First-principles data

With MACE-MPA-0+D3(BJ) (machine-learned potential), we obtain for a chlorine-for-sulfur substitution (site 2 of 3) in Cd4S3Te (R3m) (on 1 of 12 sublattice sites) an energy of substitution of -0.20 eV. Calculations on HfPTe(100) surface (Immm) (10.8 Å thick layer) with DFT-PBEsol yield a surface energy per unit area of 1.34 J m-2. With PBEsol+DMFT, we obtain for Ga substituting for Sn (8-fold site) in Co3Sn2Se2 (R-3m) (1 in 8) a largest local d moment surviving at long times in the paramagnet of 0.368 μB and a maximum instantaneous local moment of a d shell of 1.414 μB. Calculations on a tin-for-antimony substitution in Ca3SbBr3 (Pm-3m) (on 1 of 4 sublattice sites) with DFT-HSE06 (remark: doubtful) yield a total magnetic moment per cell of 0.250 μB and a maximum local spin moment of 0.100 μB.